We ran r2SCAN+SOC on Ti4SnBiN2 (P-6m2) and found that its ΔE_f is -1.05 eV per atom. We ran r2SCAN+D3(BJ)+SOC on Hf2NbAg (P4/mmm) (remark: doubtful: it includes the strain energy of another functional's geometry) and found that its ΔE_f is 0.01 eV per atom.